Computed values

We ran AM05 on Cu4Al3 [I4/mmm] and found that its density of states within about 0.2 eV of the Fermi level is 0.193 states/eV per atom.

We ran HSE06+D3 on C9H8ClNO3 [P-1] (under 3 GPa pressure) (remark: doubtful) and found that its hole mass (harmonic mean over directions) is 4.245 m_e.

When 1T-SnSe2 is calculated with HSE06 (remark: doubtful: it includes the strain energy of another functional's geometry), the formation energy is -0.4 eV per atom. In the lab, it shows a formation enthalpy of -124.7 kJ/mol (298 K).

When AlTi3N2 MAX phase is calculated with r²SCAN, the formation energy is -1.5 eV per atom.